Simulation summary

When In2Sb2SeSTe4 (Cm, No. 8) is calculated with r2SCAN+D4, the energy of mixing ΔE_mix (reference states: InSbSeTe2 and InSbSTe2, both in space group C2/m) is 3.379 meV/atom.